Calculated properties

1. zinc-blende AlAs, B(i): DD-RSH-CAM (remark: the guest may have taken a host atom's site) nearest-neighbour distance d_NN of B (neighbour: As), charge +3 2.15 Å
2. ZB InAs, B(i): DD-RSH-CAM nearest-neighbour distance d_NN of B (neighbour: As), charge +1 1.84 Å